Calculations on V2Se3 (C2/m) with r²SCAN+rVV10 yield a mass per unit volume of 5.69 g cm⁻³, a crystal binding energy relative to isolated atoms of 4.56 eV atom⁻¹ and a total density of states (TDOS) at E_F of 0.489 per eV per atom.
With r2SCAN, we obtain for PrTh3 (Pm-3m) a mass per unit volume of 10.55 g cm⁻³, an E_hull (compound itself excluded from the hull) of 69 meV per atom and a total density of states (TDOS) at E_F of 1.24 per eV per atom.
Calculations on β-MoB (Cmcm) with r2SCAN yield a mass per unit volume of 8.61 g cm⁻³, an E_hull (compound itself excluded from the hull) of 12 meV per atom, a crystal binding energy relative to isolated atoms of 6.42 eV atom⁻¹ and a total density of states (TDOS) at E_F of 0.43 per eV per atom. In the lab, it shows a density of 8.4 g/cm³ (β).
With r²SCAN+rVV10, we obtain for hexagonal Mo₂MnIr₉ (P6₃/mmc) a mass per unit volume of 19.31 g cm⁻³, a crystal binding energy relative to isolated atoms of 7.30 eV atom⁻¹ and a total density of states (TDOS) at E_F of 0.596 per eV per atom.
With r²SCAN+rVV10, we obtain for monoclinic PdTe₅ (P2/m) a mass per unit volume of 7.19 g cm⁻³, an E_hull (compound itself excluded from the hull) of 29 meV per atom, a crystal binding energy relative to isolated atoms of 2.97 eV atom⁻¹ and a total density of states (TDOS) at E_F of 0.38 per eV per atom.
Calculations on orthorhombic Ga₂Sn₂O₅ (Ccc2) with r²SCAN+rVV10 yield a mass per unit volume of 5.04 g cm⁻³, an E_hull (compound itself excluded from the hull) of 119 meV per atom and a crystal binding energy relative to isolated atoms of 4.75 eV atom⁻¹.
With r2SCAN, we obtain for triclinic Li₂IrTeSe₅ (P1) a mass per unit volume of 5.67 g cm⁻³, an E_hull (compound itself excluded from the hull) of 140 meV per atom, a crystal binding energy relative to isolated atoms of 3.29 eV atom⁻¹ and a total density of states (TDOS) at E_F of 0.60 per eV per atom.
Calculations on orthorhombic Ni₄RhTaO₈ (Immm) with r²SCAN+U yield a mass per unit volume of 7.08 g cm⁻³ and an E_hull (compound itself excluded from the hull) of 132 meV per atom.
Calculations on orthorhombic BiFe₂SbO₈ (Imm2) with r²SCAN+U yield a mass per unit volume of 6.80 g cm⁻³.
Calculations on SnOS (R-3m) with r²SCAN+rVV10 yield a mass per unit volume of 5.42 g cm⁻³, an E_hull (compound itself excluded from the hull) of 168 meV per atom and a crystal binding energy relative to isolated atoms of 4.20 eV atom⁻¹. In the lab, SnOS (phase not stated) shows a density of 5.31 g/cm³ (experimental, not X-ray).
With r2SCAN, we obtain for GaTaO2 (P-6m2) a mass per unit volume of 8.80 g cm⁻³, an E_hull (compound itself excluded from the hull) of 339 meV per atom, a crystal binding energy relative to isolated atoms of 5.99 eV atom⁻¹ and a total density of states (TDOS) at E_F of 0.39 per eV per atom.
Calculations on monoclinic NaPb₃PmO₅ (P2₁/m) with r2SCAN yield a mass per unit volume of 6.77 g cm⁻³ and an E_hull (compound itself excluded from the hull) of 50 meV per atom.
Calculations on BiTiSiO5 (P-1) with r²SCAN+U+rVV10 yield a mass per unit volume of 5.57 g cm⁻³, an E_hull (compound itself excluded from the hull) of 107 meV per atom and a total density of states (TDOS) at E_F of 0.00 per eV per atom.
Calculations on orthorhombic MgB₂O₄ (Fdd2) with r2SCAN yield a mass per unit volume of 3.53 g cm⁻³ and a crystal binding energy relative to isolated atoms of 6.16 eV atom⁻¹.
With r²SCAN+rVV10, we obtain for hexagonal TiV₂Se₃ (P6₃/mmc) a mass per unit volume of 5.82 g cm⁻³, an E_hull (compound itself excluded from the hull) of 37 meV per atom and a crystal binding energy relative to isolated atoms of 4.93 eV atom⁻¹.
With r²SCAN+U, we obtain for monoclinic Ru₂O₅ (C2/c) a mass per unit volume of 6.28 g cm⁻³ and an E_hull (compound itself excluded from the hull) of 93 meV per atom.
With r2SCAN, we obtain for cubic Mn₃IrSi (P2₁3) a mass per unit volume of 9.20 g cm⁻³, an E_hull (compound itself excluded from the hull) of -19 meV per atom, a crystal binding energy relative to isolated atoms of 4.78 eV atom⁻¹ and a total density of states (TDOS) at E_F of 0.43 per eV per atom.
Calculations on hexagonal Si₃BN₅ (P6̄) with r2SCAN yield a mass per unit volume of 2.98 g cm⁻³ and a crystal binding energy relative to isolated atoms of 6.12 eV atom⁻¹.
Calculations on monoclinic SnMoO₅ (C2/m) with r²SCAN+rVV10 yield a mass per unit volume of 5.44 g cm⁻³, an E_hull (compound itself excluded from the hull) of 87 meV per atom and a crystal binding energy relative to isolated atoms of 5.33 eV atom⁻¹.
Calculations on trigonal Al₂TaO₅ (P3) with r2SCAN yield a mass per unit volume of 6.71 g cm⁻³, an E_hull (compound itself excluded from the hull) of 71 meV per atom and a crystal binding energy relative to isolated atoms of 6.76 eV atom⁻¹.
With r²SCAN+rVV10, we obtain for hexagonal Y₂AgCuO₄ (P6̄m2) a mass per unit volume of 5.45 g cm⁻³, an E_hull (compound itself excluded from the hull) of 94 meV per atom and a crystal binding energy relative to isolated atoms of 5.98 eV atom⁻¹.
Calculations on orthorhombic Zr₂Zn₂Sn (Immm) with r2SCAN yield a mass per unit volume of 7.49 g cm⁻³, an E_hull (compound itself excluded from the hull) of 130 meV per atom, a crystal binding energy relative to isolated atoms of 3.87 eV atom⁻¹ and a total density of states (TDOS) at E_F of 0.54 per eV per atom.
Calculations on monoclinic Cu₂CoSbO₅ (C2/m) with r²SCAN+U+rVV10 yield a mass per unit volume of 5.93 g cm⁻³ and an E_hull (compound itself excluded from the hull) of 88 meV per atom.
Calculations on orthorhombic Ni₂ZrO₅ (Cmcm) with r²SCAN+U yield a mass per unit volume of 5.17 g cm⁻³, an E_hull (compound itself excluded from the hull) of 190 meV per atom and a total density of states (TDOS) at E_F of 0.30 per eV per atom.
With r²SCAN+U, we obtain for triclinic Ni₂In₂O₅ (P1) a mass per unit volume of 7.01 g cm⁻³ and an E_hull (compound itself excluded from the hull) of 55 meV per atom.
With r2SCAN, we obtain for orthorhombic Pd₆Sn₂Ge (Pnma) a mass per unit volume of 10.76 g cm⁻³, an E_hull (compound itself excluded from the hull) of 45 meV per atom, a crystal binding energy relative to isolated atoms of 4.39 eV atom⁻¹ and a total density of states (TDOS) at E_F of 0.38 per eV per atom.
Calculations on rhombohedral NiAlGe₂ (R3̄m) with r2SCAN yield a mass per unit volume of 5.39 g cm⁻³, an E_hull (compound itself excluded from the hull) of 149 meV per atom, a crystal binding energy relative to isolated atoms of 4.19 eV atom⁻¹ and a total density of states (TDOS) at E_F of 0.51 per eV per atom.
Calculations on trigonal HfTa₂N₄H₂ (P3̄m1) with r2SCAN yield a mass per unit volume of 11.14 g cm⁻³, an E_hull (compound itself excluded from the hull) of 48 meV per atom and a crystal binding energy relative to isolated atoms of 6.26 eV atom⁻¹.
With r2SCAN, we obtain for hexagonal YNb₃O₆ (P6₃22) a mass per unit volume of 6.03 g cm⁻³ and a crystal binding energy relative to isolated atoms of 7.04 eV atom⁻¹.
Calculations on orthorhombic GaTaO₄ (Pnc2) (NM calculation) with r2SCAN yield a mass per unit volume of 8.19 g cm⁻³ and a crystal binding energy relative to isolated atoms of 6.35 eV atom⁻¹.
Calculations on Eu2Y2Se5 (Pbam) with r2SCAN yield a mass per unit volume of 5.73 g cm⁻³, an E_hull (compound itself excluded from the hull) of 21 meV per atom, a crystal binding energy relative to isolated atoms of 5.05 eV atom⁻¹ and a total density of states (TDOS) at E_F of 0.17 per eV per atom.
Calculations on Mg6Pb2Si (Immm) with r2SCAN yield a mass per unit volume of 4.40 g cm⁻³, an E_hull (compound itself excluded from the hull) of 13 meV per atom and a crystal binding energy relative to isolated atoms of 2.46 eV atom⁻¹.